At the RPA@PBEsol//r²SCAN+rVV10 level, TiN(111) with a full layer of O in place of the next N layer, with adsorbed HF (coverage 1.08 per nm², intact) (remark: not checked against measurements; an idealized termination) shows an adsorbate binding energy Eb (more negative = stronger binding) of -0.13 eV.

According to PBEsol + harmonic transition-state theory on rescaled r²SCAN geometries and vibrations, interstitial Ar (Arᵢ) diffusion in CuAl₂ (copper dialuminide) (#140) (in the fastest direction, along [001], under 1 bar of Ar, as if the solution stayed dilute and no compound formed) (remark: not checked against measurements; the small cell strains the interstitial, raising its energy; the small cell strains the saddle, raising its energy; one saddle of the network is mostly a move of host atoms, with an assumed prefactor) has a log₁₀ of the permeability Φ (atoms m⁻¹ s⁻¹) at 100 °C of -66.5, a log₁₀ of the permeability Φ (atoms m⁻¹ s⁻¹) at 400 °C of -30.2 and a log₁₀ of the permeability Φ (atoms m⁻¹ s⁻¹) at 800 °C of -13.4.

At the r²SCAN+rVV10 level, (Ga, H) co-doped anatase TiO₂ (1 Ga_Ti + 1 H_i in 8 f.u.) (lowest arrangement found, stress-free, space group P1) (remark: not checked against measurements) shows an effective number of nearest neighbors around Ga of 6, a maximum Ga displacement from the ideal position of 0.04 angstrom, a maximum O displacement from the ideal position of 0.43 angstrom, a mean bond distance around H of 0.979 angstrom, a smallest nearest-neighbor distance around H of 0.979 angstrom and an effective number of nearest neighbors around H of 1.

At the r²SCAN-D4//rev-vdW-DF2 level, the sublimation Al2(dmae)2Cl4(s) → Al2(dmae)2Cl4(g) (molecular crystal, space group P21/c, 2 formula units per primitive cell, hypothetical packing copied from the Ga analogue) (remark: the same calculation in rev-vdW-DF2 missed its lab check on differences between like compounds) shows a ΔE_sub (static, no vibrations) of 136.6 kJ/mol, a ΔH_sub(298 K) of 131.8 kJ/mol and a D4 dispersion contribution to the static sublimation energy of 67.6 kJ/mol.

According to rev-vdW-DF2//r²SCAN+rVV10, the reaction F* + H* → HF(g) (recombinative desorption) at the two atoms of one dimer (Ge-F and Ge-H) on clean Si(001)-(2×1) apart from the reaction site (2.36 nm² cell) (remark: not checked against measurements) has a reaction energy to the separated products of 1.31 eV, a pre-desorption reaction energy (to adsorbed products) of 1.09 eV and a ΔE_des of the gaseous product of 0.22 eV.

According to r²SCAN+rVV10, layered hexagonal Al₀.₇₅Sc₀.₂₅N alloyed with Y (8.33% of the cation sublattice), flat layers imposed (clamped to the wurtzite phase's (0001) plane at +3% biaxial strain, one quasi-random Al32Sc12Y4N48 cell) (remark: not checked against measurements) has an energy difference from the wurtzite film, E − E_film(wurtzite) of 111.1 meV per formula unit.

According to r²SCAN with semicore states, an O atom (bonded to 3 In and 1 Zn at 2.15 to 2.22 Å) in amorphous In-Zn oxide (In:Zn = 1:1) (defect-free, quenched sample 4) (remark: such values missed their lab check; a learned potential made the glass) has a ¹⁷O QCC (C_Q) of 1.63 MHz.

According to scalar-relativistic r²SCAN, a free pair of neutral copper and gallium atoms (lowest electronic state found) has a HOMO eigenvalue at an interatomic distance of 0.25 Å of -6.48 eV, a HOMO eigenvalue at an interatomic distance of 0.3 Å of -5.88 eV, a HOMO eigenvalue at an interatomic distance of 0.35 Å of -3.51 eV, a HOMO eigenvalue at an interatomic distance of 0.4 Å of -2.82 eV, a HOMO eigenvalue at an interatomic distance of 0.45 Å of -2.20 eV and a HOMO eigenvalue at an interatomic distance of 0.5 Å of -2.42 eV.

According to optB88-vdW on rev-vdW-DF2 geometries, an ordered monolayer of the phosphonic acid C2H7O3P (R-PO(OH)2 → RPO3H* + ½ H2, R = ethyl) on bare Ru(0001) (3.17 molecules per nm², 1 per cell) (remark: not checked against measurements; noisy by about 0.05 eV) has a work function of the bare surface of 5.32 eV.

According to r²SCAN+rVV10//rev-vdW-DF2, cyclo[CH(SiI₂)CHCHCHCH]* → cyclo[CH(SiI)CHCHCHCH]* + I* on Si-terminated C54-TiSi₂(111) (remark: the same calculation in rev-vdW-DF2 missed its lab check) has a transition-state energy relative to the adsorbed reactant of 0.08 eV.

At the DFT (r2SCAN) level, a Zn atom (bonded to 3 O; 3.97 Å from the defect) at an O vacancy holding one H (charge +1; as H on metal; the missing O was bonded to 1 In and 2 Zn; nearest metals Zn at 1.8 Å, In at 2.2 Å, Zn at 2.3 Å, In at 2.8 Å and Ga at 3.1 Å) in a-InGaZnO₄ (cooling rate 270 K/ps) (remark: such values missed their lab check; a learned potential made the glass; includes a lasting rearrangement of the glass) shows a C_Q (e²qQ/h) of ⁶⁷Zn of 38.2 MHz and an EFG tensor asymmetry of 0.58.

According to HSE06 (partly with r²SCAN force constants) + T-matrix and Boltzmann transport, C-site H in 4H-carborundum (4H polytype, quasi-cubic (k) C site, charge +1, H relaxed off the site, no free-carrier scattering, 1e20 defects/cm³, averaged over directions) (remark: the same calculation in r2SCAN missed its lab check on dopants that give free carriers; from a small supercell, whose images affect the defect strongly; rough, as an atom is too loosely held to be harmonic) has a κL (300 K, defect mass perturbation only) of 449 W m-1 K-1.

At the DD-r²SCAN level, Si on Hf's site in monoclinic HfO2 (P21/c) (net spin 1 μB at charge -1 and 0 μB at charge -2) (remark: such barriers missed their lab check, and real ones can be far lower) shows a classical barrier to electron trapping by the defect in charge state -1, from configuration-coordinate curves of 0.01 eV and a Marcus barrier for electron capture in charge state -1 of 0.02 eV.

According to DD-RSH-CAM, La on Ta's site in B-Ta2O5 (C2/c) (remark: less sure for a partly filled d or f shell) has a (+2/0) thermodynamic transition level above the valence band edge of 1.92 eV, a (+2/0) thermodynamic transition level below the conduction band edge of 3.74 eV, a (0/-2) thermodynamic transition level above the valence band edge of 2.34 eV and a (0/-2) thermodynamic transition level below the conduction band edge of 3.31 eV.

According to HSE06 ΔSCF on r²SCAN geometries, the O atom (of those within 4 Å) whose 1s level changes most at an O vacancy holding one H (charge +1) in amorphous In-Ga-Zn oxide (In:Ga:Zn = 1:1:4) (remark: not checked against measurements; a learned potential made the glass; some sites include a lasting rearrangement of the glass) has a site-to-site variation (1σ) in the O 1s core-level shift across 12 sites of 0.43 eV.

According to PBEsol + a Boltzmann size-effect model, D022 HfGa₃ (averaged over orientations, single crystal with fully diffuse surfaces) (remark: not checked against measurements; its bulk resistivity comes from a calculation that missed its lab check) has a square-wire resistivity at 295 K and 5 nm linewidth of 40.0 micro-ohm cm, a square-wire resistivity at 295 K and 10 nm linewidth of 25.5 micro-ohm cm, a square-wire resistivity at 295 K and 20 nm linewidth of 18.1 micro-ohm cm and a square-wire resistivity at 295 K and 50 nm linewidth of 13.8 micro-ohm cm.

According to DFT (PBEsol), the band of the bend of CH bonded to two C and Hf (mixed with the C-C stretch of CH bonded to two C and Hf; the 3rd highest in wavenumber of 5 such; 2 modes per cell) at the reacting site before the step O-Hf(C5H5)(NMe2)2* → O-HfH(C5H5)(NMe2)* + MeN=CH2 (earlier: HfCp(NMe2)3 binds at O-H and loses NMe2 as HNMe2) on Q³ α-cristobalite SiO₂(101) surface (4.9 SiOH nm⁻²) (1.6 nm² cell) (remark: such values missed their lab check in r2SCAN+rVV10) has a harmonic vibrational frequency (intensity-weighted average) of 1005 cm^-1.

According to DFT (r2SCAN), an O atom (neighbours Ga at 1.89 Å (which has 4 O), Ga at 1.91 Å (4 O), Ga at 1.96 Å (5 O); 2.47 Å from the defect) at an O vacancy (charge +2; the missing O was bonded to 3 Ga; nearest metals Ga at 2.2 Å, Ga at 2.2 Å, Ga at 2.8 Å, Ga at 3.3 Å and Zn at 3.4 Å) in amorphous Ga-Zn-O with Ga:Zn = 2:1 (remark: such values missed their lab check; a learned potential made the glass; includes a lasting rearrangement of the glass; the sign means little, as η is near 1) has a ¹⁷O QCC (C_Q) of 5.23 MHz and an EFG tensor asymmetry of 0.85.

At the r²SCAN-D4//ωB97X-D3(BJ) level, the gas-phase dissociative electron attachment e⁻ + GeHBr3 → GeBr3⁻ + H (remark: not checked against measurements) shows a thermochemical reaction threshold ΔE(0 K) of -0.73 eV.

According to HISS, interstitial oxygen in amorphous indium gallium zinc oxide (In:Ga:Zn = 3:1:1) (at a site where it rests at charge 0 as a peroxide ion, with O bonded to Ga at 1.95 Å, Zn at 2.14 Å, In at 2.30 Å, and O bonded to Zn at 2.09 Å, In at 2.26 Å, In at 2.43 Å, Fermi level at the conduction band minimum, against ½O2) (remark: a learned potential made the glass; not checked against measurements, and a related check on crystals missed; one site in one model) has a formation energy in charge state 0 of 1.00 eV.

According to rev-vdW-DF2, CH₃N(CH₂)CH₃* → CH₃N(CH₂)CH₂* + H* on Mo(110) (remark: not checked against measurements) has a reaction energy at infinite separation of the adsorbed species of -0.50 eV.

At the HSE06 on r²SCAN+rVV10 geometries level, polar orthorhombic (Pca21) ZrO2 with Ti on 3.12% of the cation sites (stress-free, one quasi-random Zr31TiO64 cell, uniform polarization reversal with the polar and spacer layers swapping roles) (remark: the band's highest image may be no saddle; another path to the same state is lower) shows a computed bandgap energy (at the transition state) of 5.28 eV.

At the rev-vdW-DF2 level, hexafluoroacetylacetone (enol) adsorbed on bare NiAl(110) (coverage 1.08 per nm², intact) shows a shortest interfacial O-Al bond, adsorbate O to substrate Al of 1.87 angstrom.

According to HSE06-D3(BJ)//r²SCAN+rVV10, the reaction SiH2Cl* → SiHCl* + H* (decomposition of an adsorbed fragment; the group's H moves to a surface Si atom that is three or more bonds from its site, and its Si atom bonds to a surface Si atom that is two bonds from its site) at the two atoms of one dimer (Si-SiH2Cl and Si-Cl) on otherwise clean Si(001)-2×1, with one P atom just under the site (2.36 nm² cell) (remark: r2SCAN+rVV10 missed its lab check on barriers; a bare dimer is flat rather than buckled in some state; a spin crossing wasn't calculated; its electronic state is in doubt) has an activation energy Ea of 0.94 eV and an activation energy for the back reaction of 1.30 eV.